First-principles data

Crystal & Case & Method & Remark & Quadrupole coupling C_Q of ⁶⁷Zn [MHz] \\
\hline
amorphous form of InGaZnO4 & Zn atom (bonded to 5 O at 1.97 to 2.20 Å) (the lower in coupling of 2 such), quenched sample no. 7, free of defects & r2SCAN with semicore states & such values missed their lab check; a learned potential made the glass & 11.5 \\